Simulation summary

1. ordered Mg0.5Cd0.5Cl2, 2D sheet: HSE03 ionisation energy 8.75 eV
2. GeBi2Te4 in R3m, #160, 2D sheet, 2 monolayers: r²SCAN+rVV10 (remark: doubtful) ionisation energy 5.42 eV
3. Bi2Te3, 2D sheet: PBE ionisation energy 5.43 eV
4. (11-20) h-MgO surface, 5.3 Å slab: PBE ionisation energy 5.34 eV [measured: MgO (Fm-3m): ionisation energy = 6.7 eV (MIES)]
5. WS2, sheet: r²SCAN ionisation energy 5.89 eV
6. PbS in P63mc, (11-20) surface, 6.2 Å film: PBE ionisation energy 5.02 eV [measured: PbS (Fm-3m): ionisation energy = 5 eV (photoemission threshold)]
7. GeSb2Se4, neutral Se vacancy (site 2 of 4) in a sheet, 28-atom cell: rev-vdW-DF2 (remark: doubtful) ionisation energy 4.99 eV
8. (100) CuNbO3 surface in C2/m, #12, 5.1 Å slab: PBE ionisation energy 6.04 eV
9. (110) zinc-blende Si0.5Ge0.5 surface in F-43m, #216, 5.9 Å thick hydrogen-passivated film: r²SCAN ionisation energy 4.87 eV
10. Mg5S4Te in I-4m2, (100) surface, 8.3 Å film: HSE06 ionisation energy 5.67 eV
11. InSbSTe2 in R3m, #160, 2D sheet, 1L: PBEsol+D3(BJ) (remark: doubtful) ionisation energy 5.53 eV
12. (001) rutile HfO2 surface, 4.8 Å slab: PBEsol ionisation energy 4.70 eV
13. (110) ordered Mg0.5Cd0.5Se surface in I-42d, #122, 10.6 Å slab: PBE+D3(BJ) ionisation energy 6.01 eV
14. Ga3Al2As5 in Imm2, (100) surface, 8.1 Å film: LDA ionisation energy 5.19 eV
15. γ-GaSe in R3m, sheet, 3 layers: r²SCAN+D4 ionisation energy 5.56 eV [measured: GaSe (phase not stated): ionisation energy = 5.4 eV]
16. BN in P-6m2, #187, 2D sheet, 3 monolayers: SCAN ionisation energy 6.02 eV
17. (100) ordered Ga0.2Al0.8As surface in I-4, #82, 9.0 Å slab: PBE ionisation energy 4.90 eV
18. Al4P2AsSb in R3m, (11-20) surface, 10.0 Å film: PBEsol ionisation energy 5.01 eV
19. TlI in Cmcm, #63, 2D sheet, 3 monolayers: HSE06@PBE ionisation energy 5.49 eV [measured: TlI (Cmcm): ionisation energy = 5.6 eV (p-type)]
20. (010) ordered AlP0.2As0.6Sb0.2 surface in Cm, #8, 6.1 Å slab: HSE06@PBE ionisation energy 5.65 eV
21. (001) CoSbS surface in P2_13, #198, 8.8 Å slab: PBE ionisation energy 4.73 eV
22. CaH4CdO4, neutral H vacancy (site 2 of 2) in a sheet, simulation box of 20 atoms: RPBE (remark: doubtful) ionisation energy 4.66 eV
23. (11-20) Ga2NP surface in P3m1, #156, 7.0 Å slab: PBEsol ionisation energy 5.33 eV
24. Cd2ZnS2Se in Imm2, (100) surface, 4.1 Å film: PBEsol ionisation energy 5.89 eV
25. (010) SnS surface in Pnma, #62, 4.0 Å slab: PBEsol ionisation energy 5.17 eV [measured: SnS (Pnma): ionisation energy = 4.71 eV (single crystal, 300 K, XPS)]
26. (11-20) ordered Ga0.5Al1.5O3 surface in R-3, #148, 7.3 Å slab: PBE ionisation energy 7.28 eV
27. Hf2ZrS6, 2D sheet: PBE ionisation energy 6.33 eV
28. MoS2, neutral S-on-Mo antisite defect in a sheet, supercell of 36 atoms at an in-plane biaxial strain of +1.5%: HSE06@PBE ionisation energy 5.63 eV
29. (110) cubic CdF2 surface, 9.7 Å slab: PBEsol ionisation energy 7.36 eV [measured: CdF2 (Fm-3m): ionisation energy = 11.7 eV (photoemission threshold, Ar-sputtered and annealed surface, UPS)]
30. Y2O3 in Pbcn, (010) surface, 8.7 Å film: PBE ionisation energy 5.30 eV
31. rutile GeO2 in P42/mnm, (100) surface, 11.2 Å film: HSE06 ionisation energy 9.74 eV
32. ordered BiSbSe1.5Te1.5 in Cm, #8, 2D sheet, 2 monolayers: PBE+D3 (remark: doubtful) ionisation energy 5.29 eV